1. Zr2PdAuCu2In2 (P-4m2, No. 115): HSE12s calculated energy band gap 0.00 eV
2. Na2Fe2OTe2 (I4/mmm, No. 139): EV93 magnetic moment 1.14 μ_B/atom